Simulation summary

r2SCAN+rVV10 run on O(Hf)3 dangling-bond defect near the a-HfO2/ML-WS2 interface, distance from interface 2 into the amorphous HfO2: 1.5 Å (remark: one site in one model; one charge is only metastable; the same calculation in HSE06 missed its lab check) finished: energy separation from the monolayer WS2 VBM up to the (0/-1) transition level = -0.26 eV